r2SCAN+rVV10 run on MgTe (R-3m) finished: ΔE(VB1–VB2) = 0.38 eV
DFT-r2SCAN run on SrP8N14 (Cmcm) finished: ΔE(VB1–VB2) = 0.00 eV
r2SCAN+rVV10 run on NaPb2AcS4 (I4/mmm) finished: ΔE(VB1–VB2) = 0.22 eV
DFT-r2SCAN run on LiThPdIn (F-43m) finished: ΔE(VB1–VB2) = 0.00 eV
r2SCAN+rVV10 run on Sr(SH)2·2H2O (C2/m) finished: ΔE(VB1–VB2) = 0.12 eV
r2SCAN+rVV10 run on C5H14AsF3O2P2 (P-1) finished: ΔE(VB1–VB2) = 0.00 eV
DFT-r2SCAN run on monoclinic Ba2BiSbO6 finished: ΔE(VB1–VB2) = 1.10 eV
DFT-r2SCAN run on Sr22Nb10O47 (P1) finished: ΔE(VB1–VB2) = 0.11 eV